Simulation summary

| Compound | Case | Method | Remark | Result |
|---|---|---|---|---|
| clean 2×1 surface of pseudomorphic Si₀.₂₅Ge₀.₇₅(001) with the Si in-plane lattice parameter (in-plane strain −3.0%) | reaction SiH2Cl2(g) → SiHCl2* + H* (dissociative adsorption) at the two atoms of one dimer (bare Si and bare Si), 2.36 nm² surface cell | transition-state theory on rev-vdW-DF2//r²SCAN+rVV10 | r2SCAN+rVV10 missed its lab check on barriers; one random arrangement of the alloy | log10 of the reaction rate per free site in s⁻¹ from the gas at 1 Torr and 300 °C 1.3; log10 of the reaction rate per free site in s⁻¹ from the gas at 1 Torr and 400 °C 1.3; log10 of the reaction rate per free site in s⁻¹ from the gas at 1 Torr and 500 °C 1.3; log10 of the rate constant in s⁻¹ from the adsorbed state at 300 °C 9.9; log10 of the rate constant in s⁻¹ from the adsorbed state at 400 °C 10.2; log10 of the rate constant in s⁻¹ from the adsorbed state at 500 °C 10.4 |
| α-cristobalite SiO2(101) with 4.9 single silanols per nm² | reaction O-Sn(NMe2)3* + H2O → O-Sn(NMe2)2(OH)* + HNMe2 (co-reactant's ligand exchange; following O-H* + Sn(NMe2)4 → O-Sn(NMe2)3* + HNMe2; the grafted Sn is bonded to one O of the surface), 1.63 nm² cell | transition-state theory on HSE06-D3(BJ)//r²SCAN+rVV10 | r2SCAN+rVV10 missed its lab check on barriers; a barrierless path may exist; a lower path may exist; the products lie above the transition state | log10 of the reaction rate per free site in s⁻¹ from the gas at 1 Torr and 300 °C 4.7; log10 of the reaction rate per free site in s⁻¹ from the gas at 1 Torr and 400 °C 4.2; log10 of the rate constant in s⁻¹ from the adsorbed state at 100 °C 8.4; log10 of the rate constant in s⁻¹ from the adsorbed state at 200 °C 9.1; log10 of the rate constant in s⁻¹ from the adsorbed state at 300 °C 9.5; log10 of the rate constant in s⁻¹ from the adsorbed state at 400 °C 9.9 |
| H-terminated Ge(110) except at the reaction site | reaction Si2H6(g) → Si2H5* + H* (dissociative adsorption) at two bonded surface atoms (bare Ge and bare Ge), 1.36 nm² surface cell | transition-state theory on rev-vdW-DF2//r²SCAN+rVV10 | r2SCAN+rVV10 missed its lab check on barriers | log10 of the reaction rate per free site in s⁻¹ from the gas at 1 Torr and 300 °C -2.7; log10 of the reaction rate per free site in s⁻¹ from the gas at 1 Torr and 400 °C -2.0; log10 of the reaction rate per free site in s⁻¹ from the gas at 1 Torr and 500 °C -1.5; log10 of the rate constant in s⁻¹ from the adsorbed state at 300 °C 5.0; log10 of the rate constant in s⁻¹ from the adsorbed state at 400 °C 6.0; log10 of the rate constant in s⁻¹ from the adsorbed state at 500 °C 6.8 |
| Si(001) 2×1 surface, H-terminated away from the reaction site, with one Sb atom in the nearest top-layer site of the same kind not bonded to the reaction site | reaction Si2H6(g) → SiH3* + SiH3* (dissociative adsorption) at the two atoms of one dimer (bare Si and bare Si), no H on Sb, 2.36 nm² surface cell | transition-state theory on rev-vdW-DF2//r²SCAN+rVV10 | r2SCAN+rVV10 missed its lab check on barriers | log10 of the reaction rate per free site in s⁻¹ from the gas at 1 Torr and 400 °C 1.4; log10 of the reaction rate per free site in s⁻¹ from the gas at 1 Torr and 600 °C 1.6; log10 of the reaction rate per free site in s⁻¹ from the gas at 1 Torr and 800 °C 1.8; log10 of the reaction rate per free site in s⁻¹ from the gas at 1 Torr and 1000 °C 1.9; log10 of the rate constant in s⁻¹ from the adsorbed state at 400 °C 9.3; log10 of the rate constant in s⁻¹ from the adsorbed state at 600 °C 10.1 |
| amorphous InGaZnO₄ at zero adsorbate coverage | etch step CH3F(g) → CH3 (on 1 O) + F (on 1 In and 1 Zn) (CH3F breaking its C-F bond), 1.16 nm² surface cell | transition-state theory on RPBE//r²SCAN+rVV10 | not checked against measurements; one patch of a glass that a learned potential made | log10 of the reaction rate per free site (s⁻¹) from the gas at 1 Torr and 25 °C -27.5; log10 of the reaction rate per free site (s⁻¹) from the gas at 1 Torr and 250 °C -15.0; log10 of the reaction rate per free site (s⁻¹) from the gas at 1 Torr and 600 °C -8.1; log10 of the rate constant (s⁻¹) from the adsorbed state at 25 °C -20.6; log10 of the rate constant (s⁻¹) from the adsorbed state at 250 °C -6.7 |
| otherwise H-covered 4H-SiC(000-1) with bilayer steps | reaction SiHCl3(g) → SiCl3* + H* (dissociative adsorption) at two neighbouring atoms of a step's edge (bare Si and bare Si), 2.62 nm² cell | transition-state theory on HSE06-D3(BJ)//r²SCAN+rVV10 | r2SCAN+rVV10 missed its lab check on barriers; a barrierless path may exist; a spin crossing wasn't calculated; a structure isn't fully relaxed; its electronic state is in doubt | log10 of the reaction rate per free site in s⁻¹ from the gas at 1 Torr and 1600 °C 4.3 |
| Si(110), with one H on each top Si atom | etch step (*Si)(*SiH)2SiH + H2O(g) → (*Si)(*SiH)SiH(OH) + *SiH2 (H2O breaking the Si-Si chain bond), 1.25 nm² cell | transition-state theory on HSE06-D3(BJ)//r²SCAN+rVV10 | r2SCAN+rVV10 missed its lab check on barriers | log10 of the reaction rate per free site in s⁻¹ from the gas phase at 1 Torr and 25 °C -26.3; log10 of the reaction rate per free site in s⁻¹ from the gas phase at 1 Torr and 250 °C -14.0; log10 of the reaction rate per free site in s⁻¹ from the gas phase at 1 Torr and 600 °C -7.3; log10 of the rate constant in s⁻¹ for reaction from the adsorbed state at 25 °C -19.9 |
| β-Si₃N₄(0001) terminated with 6.0 NH₂ and 6.0 NH groups per nm² | reaction N-H* + SiH4 → N-SiH3* + H2 (first ligand exchange), 1.50 nm² surface cell | transition-state theory on RPBE//r²SCAN+rVV10 | r2SCAN+rVV10 missed its lab check on barriers | log10 of the reaction rate per free site in s⁻¹ from the gas at 1 Torr and 100 °C -21.4; log10 of the reaction rate per free site in s⁻¹ from the gas at 1 Torr and 200 °C -16.4; log10 of the reaction rate per free site in s⁻¹ from the gas at 1 Torr and 300 °C -13.1; log10 of the reaction rate per free site in s⁻¹ from the gas at 1 Torr and 400 °C -10.8 |
| β-ZrF₄(100) bearing one additional ZrF₄ unit | ligand transfer F* + SiHCl(CH3)2 → Cl* + SiHF(CH3)2, which hands Cl to the added Zr atom (originally bonded to 6 F), 1.54 nm² surface cell | transition-state theory on rev-vdW-DF2//r²SCAN+rVV10 | r2SCAN+rVV10 missed its lab check on barriers; a lower path may exist | log10 of the reaction rate per free site (s⁻¹) from the gas at 1 Torr and 150 °C -2.4; log10 of the reaction rate per free site (s⁻¹) from the gas at 1 Torr and 250 °C -2.0; log10 of the reaction rate per free site (s⁻¹) from the gas at 1 Torr and 350 °C -1.7; log10 of the rate constant (s⁻¹) from the adsorbed state at 150 °C 4.1; log10 of the rate constant (s⁻¹) from the adsorbed state at 250 °C 5.6; log10 of the rate constant (s⁻¹) from the adsorbed state at 350 °C 6.6 |
| otherwise H-passivated Si(001)-2×1 surface | reaction Si2H6(g) → Si2H5* + H* (dissociative adsorption; Si2H5 goes to the Ge atom and H to the Si atom) at the two atoms of one dimer (bare Si and bare Ge), 2.36 nm² surface cell | transition-state theory on rev-vdW-DF2//r²SCAN+rVV10 | r2SCAN+rVV10 missed its lab check on barriers | log10 of the reaction rate per free site in s⁻¹ from the gas at 1 Torr and 400 °C 2.3; log10 of the reaction rate per free site in s⁻¹ from the gas at 1 Torr and 600 °C 2.2; log10 of the reaction rate per free site in s⁻¹ from the gas at 1 Torr and 800 °C 2.2; log10 of the reaction rate per free site in s⁻¹ from the gas at 1 Torr and 1000 °C 2.2; log10 of the rate constant in s⁻¹ from the adsorbed state at 400 °C 10.2; log10 of the rate constant in s⁻¹ from the adsorbed state at 600 °C 10.7 |
| amorphous Al₂O₃ at zero adsorbate coverage | ligand transfer O* + CCl4 → O-CCl3* + Cl*, which hands Cl to a top Al atom (originally bonded to 3 O), 1.11 nm² surface cell | transition-state theory on HSE06-D3(BJ)//r²SCAN+rVV10 | not checked against measurements; one patch of a glass that a learned potential made | log10 of the reaction rate per free site (s⁻¹) from the gas at 1 Torr and 150 °C 0.7; log10 of the reaction rate per free site (s⁻¹) from the gas at 1 Torr and 250 °C 0.9; log10 of the reaction rate per free site (s⁻¹) from the gas at 1 Torr and 350 °C 1.1; log10 of the rate constant (s⁻¹) from the adsorbed state at 150 °C 3.9; log10 of the rate constant (s⁻¹) from the adsorbed state at 250 °C 5.6; log10 of the rate constant (s⁻¹) from the adsorbed state at 350 °C 6.8 |
| bare Cu(111) | reaction aniline → NHPh* + H* (dissociative adsorption), 0.88 nm² cell | transition-state theory on r²SCAN+rVV10 | this method missed its lab check on barriers | log10 of the reaction rate per free site in s⁻¹ from the gas at 1 Torr and 200 °C 1.5; log10 of the reaction rate per free site in s⁻¹ from the gas at 1 Torr and 300 °C 1.3; log10 of the reaction rate per free site in s⁻¹ from the gas at 1 Torr and 400 °C 1.2; log10 of the rate constant in s⁻¹ from the adsorbed state at 100 °C -0.8; log10 of the rate constant in s⁻¹ from the adsorbed state at 200 °C 2.1; log10 of the rate constant in s⁻¹ from the adsorbed state at 300 °C 3.9 |
| (100) crystal face of the δ form of ZnCl₂ | ligand transfer Cl* + Al(CH3)3 → CH3* + AlCl(CH3)2, which hands CH3 to a top Zn atom (originally bonded to 4 Cl), 1.82 nm² surface cell | transition-state theory on HSE06-D3(BJ)//r²SCAN+rVV10 | r2SCAN+rVV10 missed its lab check on barriers; the products lie above the transition state | log10 of the reaction rate per free site (s⁻¹) from the gas at 1 Torr and 150 °C -0.7; log10 of the reaction rate per free site (s⁻¹) from the gas at 1 Torr and 250 °C -0.7; log10 of the reaction rate per free site (s⁻¹) from the gas at 1 Torr and 350 °C -0.7; log10 of the rate constant (s⁻¹) from the adsorbed state at 150 °C 5.2; log10 of the rate constant (s⁻¹) from the adsorbed state at 250 °C 6.4; log10 of the rate constant (s⁻¹) from the adsorbed state at 350 °C 7.1 |
| adsorbate-free m-HfO₂(-111) | etch step NF3(g) → F (on 1 Hf) + NF2 (on 1 Hf) (NF3 breaking its N-F bond), 1.31 nm² surface cell | transition-state theory on HSE06-D3(BJ)//r²SCAN+rVV10 | not checked against measurements | log10 of the reaction rate per free site (s⁻¹) from the gas at 1 Torr and 25 °C -6.9; log10 of the reaction rate per free site (s⁻¹) from the gas at 1 Torr and 250 °C -2.9; log10 of the reaction rate per free site (s⁻¹) from the gas at 1 Torr and 600 °C -0.6; log10 of the rate constant (s⁻¹) from the adsorbed state at 25 °C -1.4; log10 of the rate constant (s⁻¹) from the adsorbed state at 250 °C 4.9; log10 of the rate constant (s⁻¹) from the adsorbed state at 600 °C 8.2 |
| clean 2×1 surface of pseudomorphic Si₀.₇₅Ge₀.₂₅(001) with the Si in-plane lattice parameter (in-plane strain −1.0%) | reaction PH3(g) → PH2* + H* (dissociative adsorption) at the two atoms of one dimer (bare Ge and bare Ge), 2.36 nm² surface cell | transition-state theory on RPBE//r²SCAN+rVV10 | r2SCAN+rVV10 missed its lab check on barriers; one random arrangement of the alloy | log10 of the reaction rate per free site in s⁻¹ from the gas at 1 Torr and 400 °C -1.4; log10 of the reaction rate per free site in s⁻¹ from the gas at 1 Torr and 600 °C -0.5; log10 of the reaction rate per free site in s⁻¹ from the gas at 1 Torr and 800 °C 0.1; log10 of the reaction rate per free site in s⁻¹ from the gas at 1 Torr and 1000 °C 0.6 |
| GaN(000-1)-(2×2)-Ga_ad, clean surface | reaction CH4(g) → CH3* + H* (dissociative adsorption; CH3 goes to the Ga adatom and H to the N rest atom) at an adatom and the nearest rest atom (bare Ga and bare N), 1.05 nm² surface cell | transition-state theory on HSE06-D3(BJ)//r²SCAN+rVV10 | r2SCAN+rVV10 missed its lab check on barriers | log10 of the reaction rate per free site in s⁻¹ from the gas at 1 Torr and 700 °C -0.1; log10 of the reaction rate per free site in s⁻¹ from the gas at 1 Torr and 900 °C 0.6; log10 of the reaction rate per free site in s⁻¹ from the gas at 1 Torr and 1100 °C 1.1 |